Simulation summary

Within r²SCAN ΔSCF on r²SCAN+rVV10 geometries, a surface In atom (bonded to 3 P, and to Ru of the adsorbate; 0.2 Å below the adsorbate-free surface's top heavy atom) beside reacted RuO4 (split into O3Ru (on In and P) and O (on In and P)) on bare InP(110) (coverage 0.68 per nm²) (remark: its lab check passed, but had no case like this; its calibration, in a metal, may not carry over; other products may be lower) is found to have an E_B(In 3d5/2) (adsorbate-free surface E_vac = 0, calibrated to one experimental line) of 448.74 eV.